Calculations on Zn3IrLa2 [Cm] with r²SCAN yield a colour parameter L* of 78, an a* of 4, a b* coordinate in CIELAB colour space of 0.00 and a CIELAB chroma C* of 4.

Calculations on Er3DyLi4S8 [R-3m] with r²SCAN yield an in-plane (ab) hole effective mass of 2.1 m_e and a mh* along c of 0.45 m_e.

With r²SCAN, we obtain for K2Po(OH)6 [R-3] a DOS effective mass md* of the conduction band of 1.7 m_e, a Nc at 300 K of 5.7e+19 cm^-3, a spacing of the two lowest CBs of 0.79 eV, a hole effective mass of 2.0 m_e, a valence band DOS mass of 2.5 m_e and an effective valence band density of states (300 K) of 1e+20 cm^-3.

With r²SCAN, we obtain for La2Au4Ge3Sb [P-4m2] a real part of the dielectric function at 633 nm of -0.28 and an ε2 at 633 nm of 22.